Calculated properties

OFR2 run on cubic FeCrV2 (Fm-3m) (remark: doubtful) finished: mean Fermi speed = 3.009 10⁵ m/s
r²SCAN+rVV10 run on hcp Pt (remark: doubtful) finished: mean Fermi speed = 3.883 10⁵ m/s
MGGAC run on rhombohedral NiLaO2 (R-3m) finished: mean Fermi speed = 0.691 10⁵ m/s, maximum atom-resolved spin moment = 0.894 Bohr magnetons
HSE06 run on rhombohedral InAgSeTe (R3m) (remark: doubtful) finished: mean Fermi speed = 4.012 10⁵ m/s
r2SCAN run on rhombohedral GaHf2C (R3m), at 6 GPa finished: mean Fermi speed = 6.340 10⁵ m/s
WC run on tetragonal FePd2Ni (P4/mmm) (remark: doubtful) finished: mean Fermi speed = 2.898 10⁵ m/s
r2SCAN run on hexagonal PdFeS2 (P-6m2), at 8 GPa (remark: doubtful) finished: mean Fermi speed = 3.981 10⁵ m/s, spin polarization near the Fermi level = 31.14 %, maximum atom-resolved spin moment = 2.392 Bohr magnetons, orbital moment m_orb of the most strongly magnetic element = 0.031 Bohr magnetons
PBEsol run on LaBi (P4/mmm) (remark: doubtful) finished: mean Fermi speed = 3.710 10⁵ m/s
WC run on tetragonal Pt2HfY (P4/mmm) finished: mean Fermi speed = 4.523 10⁵ m/s
r2SCAN run on orthorhombic NiPt (Pmmn) (remark: doubtful) finished: mean Fermi speed = 3.211 10⁵ m/s
SG4 run on rhombohedral RhSrBaGe (R3m), -3% equibiaxial strain in (0001), other strain components zero (remark: doubtful) finished: mean Fermi speed = 2.302 10⁵ m/s
LAK run on tetragonal PdZrSc2 (P4/mmm), -1% (001) biaxial strain finished: mean Fermi speed = 3.033 10⁵ m/s
LDA run on Au2NiSn (P4/mmm) (remark: doubtful) finished: mean Fermi speed = 6.037 10⁵ m/s
HSE06 run on In2CuSn (Fm-3m), at 4 GPa (remark: doubtful) finished: mean Fermi speed = 9.464 10⁵ m/s
AM05 run on cubic Bi2SnGa (Fm-3m) (remark: doubtful) finished: mean Fermi speed = 9.910 10⁵ m/s
r2SCAN run on YAgCuSn (F-43m), on the lattice of YAgCuPb (remark: doubtful) finished: mean Fermi speed = 8.607 10⁵ m/s